Calculated properties

Formula, Space group, Case, Method, Remark, Result, experimental value
Zn2SbBr, P-4m2, -, PBEsol, -, crystallographic density Dx 5.003 g/cm^3; mean NN distance 2.588 angstrom; lattice parameter a 4.479 angstrom; length of lattice vector c 5.501 angstrom; avg. NN distance at the Sb site (4 neighbors) 2.543 angstrom, -
Al4PAs2Sb, P-42m, -1.2% uniaxial strain along [110], PBEsol, -, calculated energy band gap 0.51 eV, -
TlCs4Br5, No. 79, +1% biaxial (001) strain at constant perpendicular cell length, r2SCAN, without LO-TO splitting, highest phonon wavenumber at q = 0 (without LO–TO splitting) 82 cm-1, -
ZGP, No. 115, +2% equibiaxial strain in (001), HSE06, -, calculated energy band gap 0.87 eV, "unstrained ZnGeP2 (chalcopyrite, I-42d): band gap 2.1 eV"